DFT results

According to GW (G0W0 from r2SCAN), Mn2HgCd3Te6 in P3m1 (remark: not the ground state) has a calculated E_gap of 1.1 eV.
At the GW (G0W0 from r2SCAN) level, Sr2As2O2Te3 in C2/m shows a calculated E_gap of 0.9 eV.
According to PBEsol+U, Zr2LaKO6 in P4/mmm has a calculated E_gap of 2.9 eV.
According to MS-PBEl, Au2Ti2C in R-3m has a calculated E_gap of 0.0 eV.
According to HSE, In2GaAlP3Sb in Cm has a calculated E_gap of 0.9 eV.
At the HSE level, Na2BrCl in P4/nmm (2 + 2 superlattice) shows a calculated E_gap of 5.7 eV.
At the mTASK level, VNa3O8 in I-42m shows a calculated E_gap of 2.2 eV.
At the TASK level, Zn2Ge2P2SbAs in P1 (+1.6% biaxial strain in the (001) plane) shows a calculated E_gap of 1.1 eV.
According to HISS, Au2YSi2 in I4/mmm (on the lattice of YCu2Si2) has a calculated E_gap of 0.0 eV.
At the HSE level, Sb4Al4NAs7 in R3m shows a calculated E_gap of 0.0 eV.
At the DFT-LDA level, FeV2NbTi2 in C2/m shows a calculated E_gap of 0.0 eV.
According to mBEEF, orthorhombic copper germanium selenide has a calculated E_gap of 0.0 eV. In experiments on Cu2GeSe3 (Imm2), the band gap is 0.8 eV (thermal gap).
According to HSE12s, CdAg5Sr in I-4m2 (on the lattice of SrAg5In) has a calculated E_gap of 0.0 eV.
At the r²SCAN level, Ta3Nb in Fm-3m shows a calculated E_gap of 0.0 eV.
According to HISS, PbMnY in P63/mmc has a calculated E_gap of 0.0 eV.
According to HSE, BiAg3S4 in I-42m (remark: doubtful) has a calculated E_gap of 0.2 eV.